DFT results

When interstitial O in amorphous Ga-Zn oxide (Ga:Zn = 1:2) (at a site where it rests at charge 0 as a peroxide ion, with O bonded to Ga at 1.94 Å, Ga at 1.94 Å, and O bonded to Zn at 2.05 Å, Zn at 2.06 Å, Fermi level at the conduction band minimum, against ½O2) is calculated with HSE06 hybrid DFT (remark: a learned potential made the glass; not checked against measurements, and a related check on crystals missed; one site in one model), the formation energy of the defect in the 0 charge state is 1.05 eV.
When 2H-MoSe2 (P63/mmc) with Br on 2.08% of the Se sites (6.7×10²⁰ cm⁻³) (bulk layered crystal, periodic array of neutral dopants, at the undoped r2SCAN+rVV10 lattice, no spin-orbit coupling) is calculated with r2SCAN on r2SCAN+rVV10 geometries (remark: the same calculation in HSE06 missed its lab check), the theoretical bandgap shift upon doping, measured between the host-like band edges is -0.043 eV.
We ran r2SCAN ΔSCF on r2SCAN+rVV10 geometries on a C atom (in C4H10N; bonded to 2 H, N and C; one of 2 alike) of reacted Ta(NtBu)(NEt2)3 (split into C12H29N3Ta (on Si) and C4H10N (on Si)) on clean Si(100)-p(2×2) surface with asymmetric dimers (surface coverage 0.42 nm⁻²) (remark: not checked against measurements; other products may be lower) and found that its core-level C 1s binding-energy shift (relative to C bonded to 2 H, N and C in gaseous Ta(NtBu)(NEt2)3, a mean over 6 such atoms) is -0.38 eV, its initial-state part of the C 1s shift (relative to C bonded to 2 H, N and C in gaseous Ta(NtBu)(NEt2)3, a mean over 6 such atoms) is 0.93 eV and its final-state (screening) part of the C 1s shift (relative to C bonded to 2 H, N and C in gaseous Ta(NtBu)(NEt2)3, a mean over 6 such atoms) is -1.31 eV.
When a Ge dangling bond (backed by three Ge) near the interface of HfO2 on Ge(001) (0.7 Å into the Ge from interface 2, the lower (001) face of Ge against HfO2, total charge 0, reaction: Ge-H + HF → Ge-F + H2) is calculated with HISS (remark: one path at one site in one model; an end point may not be fully relaxed; not checked against measurements), the relative energy of the final state (zero = neutral passivated site alone + HF gas) is -0.26 eV and the asymptotic reaction energy (separated reactants to separated products) is -0.33 eV.
We ran ωB97X-D3(BJ) on the gas-phase reaction Ni(tmeda)Cl2 + F → Ni(CH3N(CH2)CH2CH2N(CH3)CH3)Cl2 + HF (tmeda: tetramethylethylenediamine) (remark: spin-contaminated) and found that its entropy change from separated reactants to the transition state on the doublet potential energy surface at 298 K and 1 bar is -145.6 J/(mol K) and its zero-point energy of the doublet transition state relative to the separated reactants is -4.6 kJ mol⁻¹.
We ran DD-PBE0 on HSE06 geometries on a pair made of Sc at the Hf position and C at the O position in baddeleyite-type hafnium oxide (charge +1, spin 1, on the O site with 3 Hf at a mean 2.08 Å, about C1 symmetry, nucleus: Sc with 6 O at 2.06 to 2.19 Å and 1 C at 2.31 Å, part of the defect, 2.31 Å from the atom with the most spin) (remark: the ground state is unsure) and found that its Voronoi atomic spin population ρ is 0.100 electrons.
When orthorhombic MgZnO2 (Pmc2₁) doped with Al at 3.12% of the Mg sites, i.e. 6.6×10²⁰ Al per cm³ (ordered alloy, neutral dopants in a periodic supercell, undoped r2SCAN lattice parameters, without SOC) is calculated with TASK on r2SCAN geometries (remark: not checked against measurements), the dopant-induced energy shift of the lowest-lying state split from the valence-band edge is -0.051 eV, the spectral weight carried by the lowest component of the split valence band maximum is 29 %, the Ev(doped) − Ev(undoped) for the second-lowest sublevel of the split edge is 0.019 eV and the spectral weight (SW) of the second lowest of the levels split from the top of the valence band is 61 %.
When hafnium in place of an tantalum atom in amorphous Ta4N (mean of the per-site values) is calculated with r2SCAN meta-GGA (remark: not checked against measurements; a learned potential made the glass), the E_sub (vs. bulk Hf and bulk Ta) is -0.04 eV.
When hexagonal GaN (P63mc) with Zr substituting for 6.25% of the Ga atoms (2.7×10²¹ cm⁻³) (regularly spaced neutral dopants, constrained to the pristine r2SCAN cell, no SO coupling) is calculated with LAK on r2SCAN geometries (remark: not checked against measurements; dopant states pin the Fermi level, so the carrier count is an estimate), the second-lowest minority-spin Zr d conduction-band level, mean energy above the VBM is 5.07 eV, the energy of the bottom of the second-lowest minority-spin zirconium d level in the conduction band above the valence-band maximum is 4.51 eV, the highest energy of the second-lowest minority-spin zirconium d level in the conduction band above the valence-band top is 5.94 eV, the zirconium (Zr) d level filling, second-lowest minority-spin level in the conduction band is 0.0 % and the on-site Zr weight of the 2nd-lowest minority-spin Zr d state in the CB is 50 %.
We ran r2SCAN+rVV10 on the reaction Al(tfac)* + F* + Htfac(g) → Al(tfac)2* + HF(g) (tfac = trifluoroacetylacetonate) at a top Al atom (originally bonded to 5 F) on fivefold-coordinated site on the α-AlF3 (01-12) surface (1.92 nm² supercell) (remark: not checked against measurements; a state may be metastable) and found that its ΔE of ligand uptake is 0.74 eV.
We ran rev-vdW-DF2 on N2 on the Si-precovered (14.5 atoms nm⁻²), Si-terminated tetragonal WSi2(112) surface (supercell area of 1.24 nm²) (remark: the surface itself rearranges; the layer rearranges into a lower form than its reference; an adsorbed state may be short-lived; the search may have missed a lower arrangement of the layer) and found that its intramolecular N–N bond length of the adsorbed species is 1.10 angstrom.
We ran rev-vdW-DF2 with HSE06 band edges on Re at the In position in cubic ordered In0.25Al0.75As in P-43m, cubic (ordered structure, atoms exchanged with the bulk elements) (remark: not checked against measurements) and found that its defect formation energy E^f for a mid-gap Fermi level is 3.37 eV and its thermodynamically stable charge state at EF = E_VBM + Eg/2 is 0.00 e.
We ran PBE0-D3(BJ)/SMD//B3LYP-D4 on the aqueous oxidation of the Si-Si bond of Si(OH)3-SiH2BH3⁻ (a cluster model of boron-doped silicon) by H2O2 (one-step oxidation pathway at c_etchant = 1 M, model with 3 additional explicit H₂O) (remark: this method missed its lab check; the change with temperature is unreliable) and found that its log10 of the pseudo-first-order Eyring rate constant per bond in s⁻¹ at 80 °C and 1 mol/L etchant is -5.0.
We ran BEEF-vdW on rev-vdW-DF2 geometries on an ordered monolayer of the thiol C6H6S (R-SH → RS* + ½ H2, R = phenyl) on pristine Nb(110) (3.72 molecules/nm², 2 per cell) (remark: not checked against measurements) and found that its φ (uncoated substrate) is 4.67 eV.
We ran r2SCAN+rVV10 on non-polar orthorhombic Hf0.5Zr0.5O2 (space group Pbcn) doped with 12.5 cat.% Ti (epitaxially strained to the (001) plane of the polar phase at 0% biaxial strain, in its own lowest-energy orientation, single Hf14Zr14Ti4O64 SQS) and found that its mean Ti charge state from Bader partitioning, positive for electron loss is 2.38 e, its mean Hf charge state from Bader partitioning, positive for electron loss is 2.74 e, its mean Zr charge state from Bader partitioning, positive for electron loss is 2.71 e and its mean O charge state from Bader partitioning, positive for electron loss is -1.34 e.
When the etch step SF4(g) → 3 F (each on 1 Si) + SF (on 1 N), with the surface's Si-N parted, and Si-N and Si-N formed (SF4 breaking its S-F bond) on bare (0001) surface of β-Si3N4 (cell area 1.50 nm²) is calculated with r2SCAN+rVV10 (remark: the surface is metastable, as it has a lower form), the zero-point energy correction to the reaction energy relative to the separated reactants is 0.05 eV.